Calculated properties

r2SCAN+SOC predicts that rhombohedral As2 Cu3 Fr3 [No. 166] has a spin-orbit-induced spin splitting in the valence band of 0.00 meV, a valence-band spin-splitting coefficient α of 0.00 eV Å, a spin splitting ΔCB of 0.00 meV and a spin-splitting strength α in the conduction band of 0.00 eV Å.
r2SCAN+SOC gives monoclinic C7H2F4N2O [No. 14] a spin-orbit-induced spin splitting in the valence band of 0.00 meV, a valence-band spin-splitting coefficient α of 0.00 eV Å, a spin splitting ΔCB of 0.00 meV and a spin-splitting strength α in the conduction band of 0.00 eV Å.
r2SCAN+SOC gives triclinic C10H10BrClN2OS [No. 2] a spin-orbit-induced spin splitting in the valence band of 0.00 meV, a valence-band spin-splitting coefficient α of 0.00 eV Å, a spin splitting ΔCB of 0.00 meV and a spin-splitting strength α in the conduction band of 0.00 eV Å.
r2SCAN+SOC predicts that orthorhombic Bi2 Ca1 S4 [No. 62] has a spin-orbit-induced spin splitting in the valence band of 0.00 meV, a valence-band spin-splitting coefficient α of 0.00 eV Å, a spin splitting ΔCB of 0.00 meV and a spin-splitting strength α in the conduction band of 0.00 eV Å.
r2SCAN+SOC gives monoclinic C7H7NO [No. 14] a spin-orbit-induced spin splitting in the valence band of 0.00 meV, a valence-band spin-splitting coefficient α of 0.00 eV Å, a spin splitting ΔCB of 0.00 meV and a spin-splitting strength α in the conduction band of 0.00 eV Å.
r2SCAN+SOC gives SnGe3S4 [Pm] a spin-orbit-induced spin splitting in the valence band of 2 meV and a spin splitting ΔCB of 61 meV.
r2SCAN+SOC gives C5H4O2N2 [P21] a spin-orbit-induced spin splitting in the valence band of 0.00 meV and a spin splitting ΔCB of 0.00 meV.
r2SCAN+SOC predicts that orthorhombic As1 Ca2 Mg1 Sb1 [No. 36] has a spin-orbit-induced spin splitting in the valence band of 16 meV, a valence-band spin-splitting coefficient α of 0.43 eV Å and a spin splitting ΔCB of 0.00 meV.